RPBE ΔSCF on r2SCAN+rVV10 geometries gives a surface Ru atom (bonded to O and 9 Ru, and to 2 C and Ru of the adsorbate; 1.0 Å below the adsorbate-free surface's top heavy atom; one of 3 alike) beside intact adsorbed tricarbonyl(2,3-dimethylbutadiene)ruthenium on Ru(0001), with a quarter layer of O in hcp hollows (2×2) (coverage 0.99 per nm²) (remark: its lab check passed, but had no case like this; at best metastable, as a reacted form is lower) a Ru 3d5/2 core-level binding energy relative to E_F (calibrated against one experimental peak) of 280.20 eV and a Ru 3d5/2 CLS relative to the substrate component of 0.20 eV.